{"compound": "Sr4Ti2MoRuO12", "space_group": "I4/mmm", "method": "DFT-HSE06", "electron band mass [m_0]": 1.05}
{"compound": "Sc2In3N5", "space_group": "R3m", "method": "DFT-r2SCAN", "electron band mass [m_0]": 0.18}